Computed values

We ran r2SCAN ΔSCF on r2SCAN+rVV10 geometries on a C atom (bonded to 3 H and Al; one of 2 alike) of intact adsorbed AlMe2(OiPr) on am-Al2O3 with a surface OH concentration of 7.2 per nm² (areal coverage of 0.90 per square nanometer) (remark: its lab check passed, but had no case like this; one small patch, and a learned potential made the glass; the surface is metastable, as it has a lower form; a bond of the surface opens) and found that its C 1s binding energy (referenced to the vacuum level of the adsorbate-free surface, calibrated to one measured line) is 288.14 eV.

When a free-standing (110) slab of tetragonal (P42/nmc) HfO2 with 6 cation layers (indexing cell: 3.6 × 3.6 × 5.2 Å, adsorbates: none, symmetry: constrained) is calculated with r2SCAN+rVV10 (remark: the same calculation in HSE06 missed its lab check; keeps its phase only while its symmetry is held; the k-mesh can miss a band edge), the ionisation energy I from bulk Ev (mean of top and bottom faces) is 8.30 eV.

When a pair of neutral Zr and Ru atoms in vacuum (lowest state found, E(AB) − E(A) − E(B)) is calculated with scalar-relativistic LDA (remark: not checked against measurements), the interaction energy at a separation of 0.3 Å is 10480.4 eV, the interaction energy at a separation of 0.35 Å is 7119.4 eV, the interaction energy at a separation of 0.4 Å is 5050.5 eV, the interaction energy at a separation of 0.45 Å is 3539.5 eV, the interaction energy at a separation of 0.5 Å is 2545.8 eV and the interaction energy at a separation of 0.6 Å is 1429.1 eV.

We ran B3LYP-D4/C-PCM with no outer waters on aqueous [Co(CO3)(H2O)4] (distorted octahedral, quartet, ligand bound by 2 O; ligand, in any protonation state: carbonate) and found that its length of the O–H bond to the most positive H atom is 0.971 Å, its E_ZPE is 297.4 kJ mol⁻¹ and its Co coordination number is 6.

We ran PBEsol (partly with r2SCAN force constants) + T-matrix and Boltzmann transport on As on N's site in beta-Si3N4 (P63/m) (6h N site, neutral, As relaxed off the site, 1e20 defects/cm³, averaged over directions) (remark: the same calculation in r2SCAN missed its lab check; may not be converged in the phonon mesh; this method makes the pure crystal's conductivity far too high; a defect's relative effect may be much too large) and found that its drop in κ_lat at T = 300 K is 63 %.

When the γ-line for a rigid shift of 1/2[1-10] on the (110) plane of cubic aluminum (Fm-3m, No. 225) is calculated with DFT (r2SCAN) (remark: not checked against measurements), the unstable stacking fault energy γ_usf with relaxation only normal to the slip plane is 640 mJ/m², the fractional slip displacement at the energy maximum, relaxed only along the plane normal is 0.5 and the maximum restoring stress, relaxation along the plane normal only is 7.46 GPa.

When *CH3CNCH2 → *CH3CNCH + *H on the Al/Ir-terminated IrAl(110) facet is calculated with harmonic transition-state theory on RPBE//rev-vdW-DF2, the base-10 logarithm of the forward reaction rate constant in s⁻¹ at 200 °C is 12.0, the base-10 logarithm of the forward reaction rate constant in s⁻¹ at 300 °C is 12.3, the base-10 logarithm of the forward reaction rate constant in s⁻¹ at 400 °C is 12.6 and the log10 of the site-normalized backward rate constant in s⁻¹ at unit coverages, 300 °C is 4.5.

When the Ga_Si-Pt_Si associate in c-silicon (N↑ − N↓ equivalent to 0 μB at q = +1 and 1 μB at q = 0) is calculated with DFT (r2SCAN) (remark: such energies were too low in their lab check), the classical (Franck-Condon) emission energy for radiative electron capture at charge +1 is 0.40 eV, the vertical defect-to-conduction-band transition energy, initial charge 0 is 0.59 eV, the vertical transition energy for radiative hole capture, initial charge state 0 is 0.18 eV and the vertical absorption energy for exciting a valence band electron to the defect at charge +1 is 0.37 eV.

When MoBr3 on the (111) surface of molybdenum is calculated with rev-vdW-DF2 (remark: some starts fell apart, so it may be short-lived), the shortest bond between an Mo atom of the adsorbate and an Mo atom of the surface is 2.42 Å, the nearest-neighbour Br_ads–Mo_surf distance is 2.71 Å and the length of the Mo–Br bond in the adsorbed state is 2.78 Å.

When As in place of one Rh atom in the top plane of the Rh(110) surface is calculated with RPBE on rescaled rev-vdW-DF2 geometries (remark: the same calculation in rev-vdW-DF2 missed its lab check on pure metals), the substitution energy of As for Rh (As referenced to gas-phase AsH3 minus 3/2 H2, Rh to solid Rh) is -2.34 eV and the solute segregation energy (zero at the corresponding site 5.2 Å deep, negative where this site is more stable) is -1.84 eV.

We ran r2SCAN-D4//ωB97X-D3(BJ) on the gas-phase dissociative ionization e⁻ + AlCpCl → AlCp⁺ + Cl + 2 e⁻ (remark: not checked against measurements) and found that its thermochemical threshold Eth(0 K) is 10.41 eV.

When the reaction Al(CH3)3(g) → Al(CH3)2* + CH3* (dissociative adsorption) at two neighbouring top atoms (bare Si and bare Si) on 4H-SiC(0001) that is otherwise covered with H (periodic surface cell, 0.98 nm²) is calculated with r2SCAN+rVV10 (remark: its electronic state is in doubt), the ZPE(adsorbed state before reaction) − ZPE(separated reactants) is 0.00 eV and the zero-point vibrational energy (ZPVE) correction to the reaction energy of the product relative to the separated reactants is 0.07 eV.